ScNi$_{4}$Cu (P-6m2), (10-10) surface by learned potential, on a structure that it relaxed and DFT didn't => N adsorption energy from a machine-learned potential (geometry optimized with that potential, not DFT) -1.32 eV
La$_{3}$Co$_{4}$Ge$_{2}$Si$_{2}$ (I4/mmm), (001) surface by learned potential, on a structure that it relaxed and DFT didn't => N adsorption energy from a machine-learned potential (geometry optimized with that potential, not DFT) -0.54 eV, O adsorption energy from a machine-learned potential (geometry optimized with that potential, not DFT) -1.28 eV, adsorption energy of N relative to that of O from a machine-learned potential, on a structure relaxed with that potential rather than DFT 0.74 eV
YZrSb (I4/mmm), (101) surface by learned potential, on a structure that it relaxed and DFT didn't => N adsorption energy from a machine-learned potential (geometry optimized with that potential, not DFT) -3.25 eV
LiSrHfPd (P4/nmm), (001) surface by learned potential, on a structure that it relaxed and DFT didn't => N adsorption energy from a machine-learned potential (geometry optimized with that potential, not DFT) -1.56 eV